one-shot HSE06 on r²SCAN+rVV10 orbitals and geometries run on unsupported (011) nanosheet comprising 8 cationic layers of m-Hf0.5Zr0.5O2 (P21/c), Hf and Zr in alternate planes, in-plane lattice relaxed, with areas as cut, bare (remark: not checked against measurements) finished: surface energy (mean of both faces) = 1.5 J/m², energy relative to the bulk monoclinic (P21/c) phase = 447.0 meV per cation
HSE06 on r²SCAN+rVV10 geometries run on a free-standing (100) film of 6 cation layers cut from monoclinic (P21/c) HfO2, with 1 × (O replaced by 2 F) on each face per 27 Å² cell (remark: not checked against measurements) finished: surface energy (mean of both faces, relative to the crystal and free HF and H2O at 0 K) = 0.4 J/m², energy relative to the bulk monoclinic (P21/c) phase and free HF and H2O at 0 K = 117.0 meV per cation, energy change from the bare film (per O replaced by 2 F, taking up HF and giving off H2O, negative if favorable) = -2.391 eV, magnitude of the difference between its faces' vacuum levels = 0.00 eV, change in ionisation energy from the bare film (from the bulk band edge, mean of both faces) = 1.25 eV
r²SCAN+rVV10 run on unsupported (101) nanosheet comprising 12 cationic layers of m-ZrO2 (P21/c), bare (remark: not checked against measurements) finished: surface energy (mean of both faces) = 1.9 J/m², energy relative to the bulk monoclinic (P21/c) phase = 418.2 meV per cation, magnitude of the difference between its faces' vacuum levels = 0.01 eV
one-shot HSE06 on r²SCAN+rVV10 orbitals and geometries run on freestanding anatase-phase (I41/amd) TiO2 nanosheet with (001) faces and 6 cation layers, 2×2 cell, with 1 H2O taken up on each face per 57 Å² cell (remark: the same calculation in r2SCAN+rVV10 missed its lab check) finished: surface energy (mean of both faces, relative to the crystal and free H2O at 0 K) = 0.7 J/m², energy change from the bare film (per H2O taken up, negative if favorable) = -1.357 eV
r²SCAN on r²SCAN+rVV10 geometries run on substrate-free film with 6 layers of cations cut parallel to (100) from a theta-phase Al2O3 crystal (C2/m), indexed on a 11.8 × 2.9 × 5.6 Å cell, in-plane lattice relaxed, with areas as cut, bare (remark: not checked against measurements) finished: surface energy (mean of both faces) = 0.8 J/m², energy relative to the bulk α (corundum, R-3c) phase = 185.9 meV per cation, energy of the crystal that it was cut from relative to the bulk α (corundum, R-3c) phase = 54.6 meV per cation, magnitude of the difference between its faces' vacuum levels = 0.00 eV
RPBE//rev-vdW-DF2 run on orthorhombic dinickel silicide(001) slab (#62), outer planes as cut: Ni/Si/Ni/Ni at depths of 0.0/0.4/1.0/1.7 Å, axes: 5.0 × 3.7 × 7.0 Å (remark: not checked against measurements) finished: surface energy = 1.8 J/m²